Simulation summary

## AlBi2FeO6 in #123
CHGNet 0.3.0 (machine-learned potential) results
volume: 12 Å³ per atom